DFT results

| Formula | Symmetry | Theory | N(E) within ~0.4 eV of EF [states/eV per atom] |
|---|---|---|---|
| BaAuSn | P63/mmc | OFR2 | 0.810 |